(0001)-oriented graphite, one impact of a neutral 5 eV Ar atom, θi = 45° from the normal, impact parameters b1 = 1.90 Å and b2 = 1.47 Å (both top-layer C), Ts = 0 K, depth = 0 at the topmost host atom, negative above / r2SCAN molecular dynamics (remark: one trajectory, not a mean) / depth of the projectile (at 80.6 fs) -2.21 Å / depth of the projectile (at 98.8 fs) -2.53 Å / depth of the projectile (at 117 fs) -2.88 Å / depth of the projectile (at 135.2 fs) -3.23 Å / depth of the projectile (at 153.3 fs) -3.59 Å
chlorinated monoclinic HfO2(-111), with 2.3 terminal Cl and 6.9 bridging Cl per nm², one impact of a neutral 25 eV Ar atom, incident along the normal, aimed at a point 0.1 Å from the highest Hf atom, on a line that passes 0.10 Å from Hf at the top and 1.27 Å from O 1.5 Å below the top, slab at 0 K / r2SCAN molecular dynamics (remark: one trajectory, not a mean) / kinetic energy of the atoms that stay (at the run's end, after 234 fs) 5.58 eV / gain in potential energy (at the run's end, after 234 fs) 8.62 eV / energy carried off by the damping that stands for the surrounding solid (at the run's end, after 234 fs) 1.94 eV
gas-phase reaction CH3CH2NHCH3 → CH3NH2 + C2H4 / transition-state theory on PBE0-D3(BJ) with Lindemann falloff (remark: the same calculation in ωB97M-V missed its lab check on main-group rates) / log10 of the rate constant in s⁻¹ (300 °C, in 100 Pa of N2) -11.6
Ti(0001) with 0.8 F/nm² on the terrace, etch step *Ti + *F → TiF(g) (the Ti is an adatom, and takes F from the terrace), 1.19 nm² slab cell / r2SCAN+rVV10 (remark: r2SCAN+rVV10's magnetism here may be an artefact) / zero-point correction to the activation barrier -0.01 eV